First-principles data

Compound; Case; Method; Remark; Calculated energy band gap [eV]
AmOI; freestanding sheet; HSE06; doubtful; 2.13